Simulation summary

We ran revPBE on tetragonal scandium yttrium aluminum oxide ScYAl$_2$O$_6$ (space group P4/mmm, no. 123) and found that its theoretical E$_g$^dir is 2.559 eV.
We ran PBE+D3(BJ) on CdSSe4 (space group Pmn21) (+1.6% uniaxial strain along [100], other dimensions held) and found that its theoretical E$_g$^dir is 0.603 eV.
When hexagonal MoSeTe (space group P6$_3$mc, no. 186) (+1.5% biaxial strain in the (0001) plane) is calculated with GW (G0W0@PBE), the theoretical E$_g$^dir is 1.444 eV.
We ran GGA-PBE on a nanosheet of Zn$_2$NBr (+1% biaxial strain in its plane) and found that its theoretical E$_g$^dir is 0.625 eV.
We ran HSE on trigonal yttrium lutetium oxide YLuO$_3$ (space group P3m1, no. 156) (+1.2% biaxial strain in the (0001) plane) and found that its theoretical E$_g$^dir is 5.737 eV.
Experiment gives unstrained LiNbO3 (R3c) a smallest direct gap of 3.8 eV (single crystal, optical absorption). We ran HSE06@PBE on ferroelectric LiNbO$_3$ (-1.2% uniaxial strain along [0001]) and found that its theoretical E$_g$^dir is 5.508 eV.
We ran HSE06@PBE on tetragonal Hf$_2$SnSiO$_8$ (space group I-4m2, no. 119) (+2% biaxial strain in the (100) plane, other dimensions held) and found that its theoretical E$_g$^dir is 4.676 eV.
As measured, ZnS (sphalerite, F-43m) has a band gap of 3.8 eV (p-type). We ran mBJ on 18R-ZnS (+1% uniaxial strain along [0001]) and found that its theoretical E$_g$^dir is 3.783 eV.
When α-CsPbBr$_3$ (-2.4% uniaxial strain along [111]) is calculated with PBE0, the theoretical E$_g$^dir is 2.900 eV.
When trigonal TiSiC$_2$ (space group P3m1, no. 156) (-3% uniaxial strain along [0001]) is calculated with HSE, the theoretical E$_g$^dir is 2.288 eV.
When O3-NaScO$_2$ (+1.5% biaxial strain in the (0001) plane) is calculated with rSCAN, the theoretical E$_g$^dir is 5.125 eV.
We ran GW (G0W0@PBE) on LiNaClBr (space group R3m) (+3% biaxial strain in the (0001) plane) and found that its theoretical E$_g$^dir is 7.024 eV.